Computed values

- MgHg2Zn2Te5 (C222): LAK (remark: doubtful: it includes the strain energy of another functional's geometry) formation energy from the elements -0.42 eV/atom
- Ti2MoAl (P4/mmm): HSE06 formation energy from the elements -0.38 eV/atom
- Mg2Sc2Ta (I4/mmm): LDA (remark: doubtful: it includes the strain energy of another functional's geometry) formation energy from the elements 0.05 eV/atom
- Cd2Be3Te5 (I-4m2): MACE-MPA-0 (machine-learned potential) formation energy from the elements -0.37 eV/atom
- ScHfTaO6 (P-31c): PBEsol formation energy from the elements -3.31 eV/atom
- As4GeS8 (F-43m): PET-OMat-S (machine-learned potential) formation energy from the elements -0.13 eV/atom
- LuScSi (I4/mmm): r2SCAN formation energy from the elements -0.70 eV/atom
- Y3Pd4As4 (Immm): PBEsol formation energy from the elements -1.03 eV/atom
- WAlO4 (I41/a): PBEsol formation energy from the elements -2.46 eV/atom
- VMo2 (P21/m): WC formation energy from the elements -0.09 eV/atom
- AgScInAl (Pmmm): r2SCAN formation energy from the elements -0.33 eV/atom
- Cu4ZrS4 (I-42m): OFR2 formation energy from the elements -0.66 eV/atom